Computed values

We ran HSE06 on r2SCAN geometries on an In atom (with a share of the trapped electrons; neighbours O at 2.13, 2.13, 2.15 and 2.53 Å; nearest metal In at 2.84 Å; 2.26 Å from the defect) at an O vacancy holding one H (charge -1; as H on metal; the missing O was bonded to 4 In; nearest metals In at 2.0 Å, In at 2.2 Å, In at 2.3 Å, In at 2.6 Å and Zn at 3.5 Å) in indium zinc oxide (amorphous, 2 In per 1 Zn) (remark: such values missed their lab check, which had only other elements; a learned potential made the glass; it may ionize in a larger cell; metals trap two of the electrons, and in HSE06 such forms are almost never as stable as charge +1; the sign means little, as η is near 1) and found that its C_Q(¹¹⁵In) is -193 MHz and its electric-field-gradient (EFG) asymmetry η is 0.92.
When an In atom (bonded to 5 O at 2.10 to 2.17 Å) in indium zinc oxide (amorphous, 5 In per 1 Zn) (quenched structure 6, no defects) is calculated with HSE06 on r2SCAN geometries (remark: such values missed their lab check, which had only other elements; a learned potential made the glass), the C_Q(¹¹⁵In) is 297 MHz.
We ran LAK on r2SCAN geometries on an In atom (bonded to 5 O; 3.25 Å from the defect) at an O vacancy holding one H (charge -1; as H on metal; the missing O was bonded to 3 In and 1 Zn; nearest metals In at 2.1 Å, In at 2.1 Å, Zn at 2.2 Å, In at 2.6 Å and Zn at 3.7 Å) in amorphous indium gallium zinc oxide with an atomic ratio of In:Ga:Zn = 10:1:1 (remark: such values missed their lab check, which had only other elements; a learned potential made the glass; it may ionize in a larger cell; metals trap two of the electrons, and in HSE06 such forms are almost never as stable as charge +1; the sign means little, as η is near 1) and found that its C_Q(¹¹⁵In) is 186 MHz.
We ran r2SCAN meta-GGA on an In atom (bonded to 6 O; 3.38 Å from the defect) at interstitial H (charge -1; as a hydroxyl; nearest metals In at 2.3 Å, In at 2.6 Å, In at 2.7 Å, In at 2.9 Å and In at 3.0 Å) in amorphous In2O3 (remark: such values missed their lab check, which had only other elements; a learned potential made the glass; metals trap two of the electrons, and in HSE06 such forms are almost never as stable as charge +1; includes a lasting rearrangement of the glass) and found that its C_Q(¹¹⁵In) is 148 MHz and its electric-field-gradient (EFG) asymmetry η is 0.84.
We ran HSE06 on r2SCAN geometries on an In atom (bonded to 5 O at 2.09 to 2.19 Å) in amorphous indium gallium zinc oxide with an atomic ratio of In:Ga:Zn = 2:1:3 (quenched structure 7, no defects) (remark: such values missed their lab check, which had only other elements; a learned potential made the glass) and found that its C_Q(¹¹⁵In) is 156 MHz.
When an In atom (bonded to 5 O; 3.64 Å from the defect) at an O vacancy (charge 0; the missing O was bonded to 2 In, 1 Ga and 1 Zn; nearest metals Zn at 1.6 Å, Ga at 1.7 Å, In at 2.4 Å, In at 2.6 Å and In at 3.5 Å) in amorphous indium gallium zinc oxide with an atomic ratio of In:Ga:Zn = 2:3:1 is calculated with HSE06 on r2SCAN geometries (remark: such values missed their lab check, which had only other elements; a learned potential made the glass), the C_Q(¹¹⁵In) is -112 MHz.
We ran HSE06 on r2SCAN geometries on an In atom (bonded to 6 O at 2.08 to 2.53 Å) in amorphous indium gallium zinc oxide with an atomic ratio of In:Ga:Zn = 3:2:1 (quenched structure 7, no defects) (remark: such values missed their lab check, which had only other elements; a learned potential made the glass) and found that its C_Q(¹¹⁵In) is 241 MHz.
We ran HSE06 on r2SCAN geometries on an In atom (bonded to 6 O; to 5 O without the defect; 2.51 Å from the defect) at interstitial H (charge -1; as a hydroxyl; nearest metals In at 2.4 Å, Ga at 2.5 Å, In at 2.5 Å, In at 2.6 Å and Zn at 2.7 Å) in amorphous In-Ga-Zn oxide (In:Ga:Zn = 4:1:1) (remark: such values missed their lab check, which had only other elements; a learned potential made the glass; it may ionize in a larger cell; metals trap two of the electrons, and in HSE06 such forms are almost never as stable as charge +1; includes a lasting rearrangement of the glass) and found that its C_Q(¹¹⁵In) is -274 MHz.
We ran HSE06 on r2SCAN geometries on an In atom (bonded to 5 O at 2.03 to 2.26 Å) in indium gallium oxide (amorphous, 3 In per 1 Ga) (quenched structure 6, no defects) (remark: such values missed their lab check, which had only other elements; a learned potential made the glass) and found that its C_Q(¹¹⁵In) is -272 MHz.
We ran HSE06 on r2SCAN geometries on an In atom (with a share of the trapped electrons; neighbours O at 2.06, 2.14 and 2.15 Å; nearest metal In at 2.80 Å; 5.17 Å from the defect) at interstitial H (charge -1; as a hydroxyl; nearest metals Zn at 2.3 Å, In at 2.4 Å, In at 2.5 Å, In at 3.0 Å and In at 3.2 Å) in amorphous indium gallium zinc oxide with an atomic ratio of In:Ga:Zn = 3:1:1 (remark: such values missed their lab check, which had only other elements; a learned potential made the glass; it may ionize in a larger cell; metals trap two of the electrons, and in HSE06 such forms are almost never as stable as charge +1; the sign means little, as η is near 1) and found that its C_Q(¹¹⁵In) is -309 MHz and its electric-field-gradient (EFG) asymmetry η is 0.95.
We ran HSE06 on r2SCAN geometries on an In atom (bonded to 6 O; 3.59 Å from the defect) at an O vacancy holding one H (charge +1; as H on metal; the missing O was bonded to 2 In and 1 Ga; nearest metals Ga at 1.9 Å, In at 2.7 Å, Ga at 3.0 Å, Ga at 3.2 Å and In at 3.2 Å) in indium gallium oxide (amorphous, 1 In per 2 Ga) (remark: such values missed their lab check, which had only other elements; a learned potential made the glass) and found that its C_Q(¹¹⁵In) is -193 MHz.
We ran r2SCAN meta-GGA on an In atom (bonded to 5 O; 3.45 Å from the defect) at an O vacancy with one H 2.1 Å away (charge -1; as H on metal; the missing O was bonded to 1 Ga and 2 Zn; the metals nearest to the vacant site are Zn at 1.4 Å, Ga at 1.6 Å, Zn at 2.8 Å, Zn at 3.4 Å and Zn at 3.6 Å) in InGaZnO4 in the amorphous phase (remark: such values missed their lab check, which had only other elements; a learned potential made the glass; metals trap two of the electrons, and in HSE06 such forms are almost never as stable as charge +1) and found that its C_Q(¹¹⁵In) is -201 MHz and its electric-field-gradient (EFG) asymmetry η is 0.14.
When an In atom (bonded to 5 O; to 6 O without the defect; 3.31 Å from the defect) at an O vacancy (charge +2; the missing O was bonded to 4 Zn; nearest metals Zn at 2.0 Å, Zn at 2.4 Å, Zn at 2.8 Å, Zn at 2.8 Å and Zn at 3.1 Å) in indium zinc oxide (amorphous, 1 In per 2 Zn) is calculated with LAK on r2SCAN geometries (remark: such values missed their lab check, which had only other elements; a learned potential made the glass; includes a lasting rearrangement of the glass; the sign means little, as η is near 1), the C_Q(¹¹⁵In) is -231 MHz.
We ran HSE06 on r2SCAN geometries on an In atom (bonded to 6 O; 3.89 Å from the defect) at an O vacancy (charge 0; the missing O was bonded to 2 In and 1 Ga; nearest metals Ga at 1.5 Å, In at 1.9 Å, In at 2.4 Å, In at 3.2 Å and Ga at 3.3 Å) in indium gallium oxide (amorphous, 2 In per 1 Ga) (remark: such values missed their lab check, which had only other elements; a learned potential made the glass) and found that its C_Q(¹¹⁵In) is -370 MHz.
When an In atom (bonded to 4 O; to 5 O without the defect; 2.71 Å from the defect) at an O vacancy (charge +2; the missing O was bonded to 4 In; nearest metals In at 2.6 Å, In at 2.7 Å, In at 2.7 Å, In at 2.8 Å and Zn at 3.4 Å) in indium zinc oxide (amorphous, 1 In per 1 Zn) is calculated with r2SCAN meta-GGA (remark: such values missed their lab check, which had only other elements; a learned potential made the glass; includes a lasting rearrangement of the glass), the C_Q(¹¹⁵In) is -185 MHz and the electric-field-gradient (EFG) asymmetry η is 0.30.
When an In atom (bonded to 6 O; 2.77 Å from the defect) at interstitial H (charge +1; as a hydroxyl; nearest metals Ga at 2.4 Å, Ga at 2.7 Å, In at 2.8 Å, In at 2.8 Å and In at 2.8 Å) in amorphous In-Ga oxide (In:Ga = 1:1) is calculated with HSE06 on r2SCAN geometries (remark: such values missed their lab check, which had only other elements; a learned potential made the glass), the C_Q(¹¹⁵In) is 189 MHz.
When an In atom (bonded to 5 O; 3.59 Å from the defect) at an O vacancy with one H 2.1 Å away (charge -1; as H on metal; the missing O was bonded to 3 In; the metals nearest to the vacant site are In at 1.8 Å, In at 2.1 Å, In at 2.5 Å, In at 3.7 Å and In at 3.7 Å) in amorphous indium gallium zinc oxide with an atomic ratio of In:Ga:Zn = 3:1:2 is calculated with HSE06 on r2SCAN geometries (remark: such values missed their lab check, which had only other elements; a learned potential made the glass; the structure isn't a minimum in HSE06; it may ionize in a larger cell; metals trap two of the electrons, and in HSE06 such forms are almost never as stable as charge +1; the sign means little, as η is near 1), the C_Q(¹¹⁵In) is 193 MHz.
When an In atom (bonded to 6 O; 3.76 Å from the defect) at interstitial H (charge -1; as a hydroxyl; nearest metals In at 2.4 Å, Ga at 2.5 Å, In at 2.8 Å, In at 2.8 Å and In at 3.2 Å) in amorphous indium gallium zinc oxide with an atomic ratio of In:Ga:Zn = 2:1:1 is calculated with LAK on r2SCAN geometries (remark: such values missed their lab check, which had only other elements; a learned potential made the glass; it may ionize in a larger cell; metals trap two of the electrons, and in HSE06 such forms are almost never as stable as charge +1; includes a lasting rearrangement of the glass), the C_Q(¹¹⁵In) is -199 MHz.
When an In atom (bonded to 6 O; 3.98 Å from the defect) at an O vacancy (charge 0; the missing O was bonded to 4 Zn; nearest metals Zn at 1.6 Å, Zn at 1.6 Å, Zn at 1.7 Å, Zn at 2.1 Å and Ga at 3.5 Å) in amorphous indium gallium zinc oxide with an atomic ratio of In:Ga:Zn = 5:1:6 is calculated with r2SCAN meta-GGA (remark: such values missed their lab check, which had only other elements; a learned potential made the glass), the C_Q(¹¹⁵In) is 226 MHz and the electric-field-gradient (EFG) asymmetry η is 0.30.